Calculated properties

C24H32CdN4O14S2 [P-1, No. 2]
functional: r2SCAN+rVV10
calculated least direct gap: 3.11 eV

VCs2I2Br4 [I4/mmm, No. 139]
functional: r2SCAN+U+rVV10 shifted to the HSE06 gap
refractive index at long wavelengths: 2.22
electronic permittivity: 4.94
refractive index at 589 nm: 2.02
birefringence at long wavelengths: 0.106
birefringence at 589 nm: 0.513
onset of direct absorption at 1 per μm: 1.42 eV

Mo5TiGe2 [P-4m2, No. 115]
functional: r2SCAN
formation energy: -0.3 eV/atom

Rb2GeCl6 [Fm-3m, No. 225]
functional: r2SCAN+rVV10
nearest neighbours (Ge–Cl): 2.31 Å
nearest neighbours (Rb–Cl): 3.48 Å